When a neutral aluminum vacancy (site 2 of 4) in orthorhombic ordered Ga₀.₁₂₅Al₀.₈₇₅As (space group Amm2) (64-atom supercell, referenced to the pure elements) is calculated with PET-OMat-S (machine-learned potential), the defect formation energy is 3.74 eV.
When a neutral helium interstitial in orthorhombic Al1 Au1 Mo1 Ti1 (space group Pmmm) (32-atom supercell, referenced to the pure elements) is calculated with r²SCAN, the defect formation energy is 4.27 eV.
We ran PET-OMat-S (machine-learned potential) on a neutral H interstitial in Ag3GaAl2 (space group Pmmn) (24-atom cell, from the pure elements) and found that its defect formation energy is 0.71 eV.
We ran DFT-LDA on a neutral indium vacancy in monoclinic Al1 In2 N6 Sc3 (space group P2/m) (24-atom supercell, referenced to the pure elements) (remark: doubtful: it includes the strain energy of another functional's geometry) and found that its defect formation energy is 4.68 eV.
We ran HSE on a neutral zinc-on-copper antisite defect in cubic Cu1 Mg1 Sc1 Zn1 (space group F4̄3m) (32-atom supercell, referenced to the pure elements) (remark: doubtful: it includes the strain energy of another functional's geometry) and found that its defect formation energy is -0.17 eV.
We ran r²SCAN on a neutral Pt vacancy (site 1 of 3) in Pt5Cu3 (space group R-3m) (32-atom cell, Cu-rich) (remark: doubtful) and found that its defect formation energy is 1.29 eV.
We ran HSE on a neutral antimony vacancy (site 1 of 3) in monoclinic ordered In₀.₅Al₀.₅P₀.₂₅Sb₀.₇₅ (space group Pm) (32-atom supercell, referenced to the pure elements) (remark: doubtful: it includes the strain energy of another functional's geometry) and found that its defect formation energy is 1.69 eV.
We ran r²SCAN on a neutral In-on-Co antisite in Sc3CoIn2 (space group P4/mmm) (24-atom cell, from the pure elements) (remark: doubtful) and found that its defect formation energy is 0.49 eV.
When a neutral arsenic vacancy (next to 3 Au and 6 Ca) in trigonal As1 Au1 Ca1 (space group P31m) (27-atom supercell, referenced to the pure elements) is calculated with HSE (remark: doubtful: it includes the strain energy of another functional's geometry), the defect formation energy is 2.81 eV.
When a neutral oxygen vacancy (next to 1 Ge and 2 Si) in tetragonal ordered Ge₀.₅Si₀.₅O₂ (space group P4̄2₁m) (24-atom supercell, referenced to the pure elements) is calculated with r²SCAN, the defect formation energy is 5.59 eV.
When a neutral aluminum-on-platinum antisite defect in tetragonal Al1 Cu2 Pt1 (space group P4/mmm) (32-atom supercell, referenced to the pure elements) is calculated with GGA-PBEsol, the defect formation energy is 1.42 eV.
We ran GGA-PBEsol on a neutral Al interstitial in Sr2In2Al (space group C2/m) (30-atom cell, from the pure elements) and found that its defect formation energy is 0.83 eV.
We ran GGA-PBEsol on a neutral manganese-on-gallium antisite defect (6-fold site) in orthorhombic Fe6 Ga6 Mn1 (space group Immm) (26-atom supercell, referenced to the pure elements) and found that its defect formation energy is 1.30 eV.
We ran HSE on a neutral magnesium vacancy in rhombohedral Mg1 Pd1 Sr1 Zn1 (space group R3m) (32-atom supercell, referenced to the pure elements) (remark: doubtful: it includes the strain energy of another functional's geometry) and found that its defect formation energy is 1.01 eV.
When a neutral Ge interstitial in Ge3Si4 (space group R-3m) (42-atom cell, Si-rich) is calculated with r²SCAN, the defect formation energy is 4.03 eV.
When a neutral manganese vacancy in orthorhombic Mn1 Ta1 V1 (space group Imma) (36-atom supercell, referenced to the pure elements) is calculated with SevenNet-l3i5 (machine-learned potential), the defect formation energy is 2.30 eV.
When a neutral selenium vacancy (site 1 of 3) in triclinic Ag2 S1 Se3 Si1 Sr1 (space group P1) (32-atom supercell, referenced to the pure elements) is calculated with r2SCAN+D3(BJ), the defect formation energy is 2.08 eV.
We ran r²SCAN on a neutral gallium-on-cobalt antisite defect in orthorhombic Ba1 Co2 Ga3 (space group Cmcm) (24-atom supercell, referenced to the pure elements) and found that its defect formation energy is -0.12 eV.
When a neutral carbon interstitial in tetragonal Al3 Au4 (space group I4/mmm) (35-atom supercell, referenced to the pure elements) is calculated with r²SCAN, the defect formation energy is 2.03 eV.
When a neutral Li interstitial in TaSn2SSe5 (space group Cm) (27-atom cell, from the pure elements) is calculated with SevenNet-0 (machine-learned potential) (remark: doubtful: it includes the strain energy of another functional's geometry), the defect formation energy is -1.51 eV.
When a neutral hydrogen interstitial in rocksalt SnAs (space group Fm3̄m) (supercell size: 32 atoms, chemical potential limit: Sn-rich) is calculated with r²SCAN (remark: doubtful), the defect formation energy is 0.97 eV.
We ran SOGGA on a neutral tellurium vacancy in cubic Te1 Ti3 (space group Pm3̄n) (supercell size: 32 atoms, chemical potential limit: Ti-rich) (remark: doubtful: it includes the strain energy of another functional's geometry) and found that its defect formation energy is 3.32 eV.
We ran HSE on a neutral barium vacancy in hexagonal Ba1 Ir1 (space group P6₃/mmc) (supercell size: 32 atoms, chemical potential limit: Ba-rich) (remark: doubtful: it includes the strain energy of another functional's geometry) and found that its defect formation energy is 3.02 eV.
When a neutral cesium vacancy (7-fold site) in orthorhombic Cs2 Li1 O4 P1 (space group Cmc2₁) (32-atom supercell, referenced to the pure elements) is calculated with r2SCAN+rVV10 (remark: doubtful: it includes the strain energy of another functional's geometry), the defect formation energy is 4.91 eV.
When the neutral cobalt self-interstitial in rhombohedral Co1 O3 Pd1 (space group R3̄) (40-atom supercell, referenced to the pure elements) is calculated with r²SCAN, the defect formation energy is 1.03 eV.
We ran r²SCAN on a neutral Te vacancy (next to 1 Ga and 5 In) in In5Ga3Te8 (space group I4/mmm) (32-atom cell, from the pure elements) and found that its defect formation energy is 1.73 eV.
We ran GGA-PBEsol on a neutral molybdenum-on-rhodium antisite defect in cubic Mo1 Rh1 Zr2 (space group Fm3̄m) (32-atom supercell, referenced to the pure elements) and found that its defect formation energy is 2.10 eV.
When a neutral copper interstitial in trigonal Ag1 F6 Rh1 Tl1 (space group P312) (27-atom supercell, referenced to the pure elements) is calculated with GGA-PBEsol, the defect formation energy is -0.24 eV.
When a neutral Zn vacancy (8-fold site) in Ca2Au4Zn3Sn (space group P-4m2) (30-atom cell, from the pure elements) is calculated with r²SCAN, the defect formation energy is 0.70 eV.
When a neutral argon interstitial in tetragonal Al4 Co1 Rh2 (space group P4/mmm) (28-atom supercell, referenced to the pure elements) is calculated with HSE (remark: doubtful: it includes the strain energy of another functional's geometry), the defect formation energy is 5.33 eV.
We ran HSE06+D3(BJ) on a neutral platinum-on-titanium antisite defect in trigonal Pt2 S2 Se4 Ti1 (space group P3̄m1) (36-atom supercell, referenced to the pure elements) (remark: doubtful: it includes the strain energy of another functional's geometry) and found that its defect formation energy is 3.68 eV.
When a neutral nitrogen interstitial in tetragonal Fe1 Rh4 (space group I4/mmm) (supercell size: 25 atoms, chemical potential limit: Rh-rich) is calculated with PET-OMat-S (machine-learned potential) (remark: not the ground state), the defect formation energy is 0.83 eV.